Calculated properties

Hg3AsF6 in Immm | r2SCAN | width of the clear window above the lowest plasmon 3.08 eV | width of the hyperbolic range of photon energy 3.87 eV | chroma C* 2 | lightness L* 66 | redness a* -1 | yellowness b* 2
perovskite SrOsO3 in Pnma | r2SCAN | width of the clear window above the lowest plasmon 0.12 eV | width of the hyperbolic range of photon energy 0.00 eV | chroma C* 2 | lightness L* 45 | redness a* -2 | yellowness b* 0.00
BaMgBi2 in I4/mmm | r2SCAN+rVV10 | width of the clear window above the lowest plasmon 0.00 eV | width of the hyperbolic range of photon energy 1.21 eV | chroma C* 13 | lightness L* 62 | redness a* -2 | yellowness b* -13
AlZr4N5 in P3m1 | r2SCAN | width of the clear window above the lowest plasmon 0.00 eV | width of the hyperbolic range of photon energy 0.53 eV | chroma C* 35 | lightness L* 93 | redness a* -7 | yellowness b* 34
Y2SbI2 in P-3m1 | r2SCAN+rVV10 | width of the clear window above the lowest plasmon 0.22 eV | width of the hyperbolic range of photon energy 0.97 eV | chroma C* 13 | lightness L* 56 | redness a* 2 | yellowness b* 13
Cs2Ag3BH4 in R3m | r2SCAN+rVV10 | width of the clear window above the lowest plasmon 0.14 eV | width of the hyperbolic range of photon energy 0.76 eV | chroma C* 13 | lightness L* 67 | redness a* -2 | yellowness b* 13
Na5LiSn2 in I-42d | r2SCAN | width of the clear window above the lowest plasmon 0.00 eV | width of the hyperbolic range of photon energy 0.00 eV | chroma C* 20 | lightness L* 67 | redness a* -3 | yellowness b* -19
LuSe3 in Cmcm | r2SCAN+rVV10 | width of the clear window above the lowest plasmon 0.00 eV | width of the hyperbolic range of photon energy 0.33 eV | chroma C* 15 | lightness L* 52 | redness a* 14 | yellowness b* 4
Cs4CdC16 in P-3m1 | r2SCAN | width of the clear window above the lowest plasmon 0.20 eV | width of the hyperbolic range of photon energy 0.12 eV | chroma C* 43 | lightness L* 38 | redness a* 43 | yellowness b* 6
Rb2Bi2O5 in P4/mmm | r2SCAN | width of the clear window above the lowest plasmon 0.00 eV | width of the hyperbolic range of photon energy 1.53 eV | chroma C* 30 | lightness L* 50 | redness a* 28 | yellowness b* 11
Cs5Ag2Cl4 in I4/mmm | r2SCAN | width of the clear window above the lowest plasmon 4.60 eV | width of the hyperbolic range of photon energy 0.75 eV | chroma C* 21 | lightness L* 38 | redness a* 17 | yellowness b* 12
TiSeCl in Pmmn | r2SCAN | width of the clear window above the lowest plasmon 0.00 eV | width of the hyperbolic range of photon energy 1.22 eV | chroma C* 9 | lightness L* 60 | redness a* -7 | yellowness b* 6